Simulation summary

At the a learned potential, on a structure that it relaxed and DFT didn't level, Ti3Sn (Pm-3m) (partner: sapphire(0001), face: (1 1 0)) shows a MLIP work of adhesion to sapphire(0001) (MLIP-relaxed, not DFT-relaxed) of 2.37 J m⁻² and a ratio of work of adhesion on sapphire(0001) to work of cohesion (computed and relaxed with a machine-learning potential, not DFT) of 0.56.

According to a learned potential, on a structure that it relaxed and DFT didn't, Hf4C3N (R-3m) (partner: sapphire(0001), face: (0 1 8)) has a MLIP work of adhesion to sapphire(0001) (MLIP-relaxed, not DFT-relaxed) of 1.23 J m⁻².